First-principles data

## SiO2/CuTi interface
r2SCAN meta-GGA results
remark: a learned potential made the glass
unrelaxed work of separation: 1.553 J/m^2

## SiO2/AlHf interface
r2SCAN meta-GGA results
remark: a learned potential made the glass
unrelaxed work of separation: 1.578 J/m^2

## SiO2/Nb3Rh interface
r2SCAN meta-GGA results
remark: a learned potential made the glass
unrelaxed work of separation: 1.813 J/m^2

## SiO2/Nb3Zr interface
r2SCAN meta-GGA results
remark: a learned potential made the glass; the effective work function missed its lab check
unrelaxed work of separation: 2.183 J/m^2